At the r2SCAN level, LaMg2PtSi (space group I4mm) shows a reflectance (λ = 450 nm) of 53 %, a reflectance (λ = 550 nm) of 59 %, a reflectance (λ = 633 nm) of 62 % and a reflectance (λ = 650 nm) of 62 %.